| crystal | space group | system | method | near-Fermi-level density of states (DOS, window half-width ≈ 0.2 eV) [states/eV per atom] |
|---|---|---|---|---|
| Tl₂O₂ClI | Pmm2 | +1.2% (001) biaxial strain | PBEsol+D3 | 0.131 |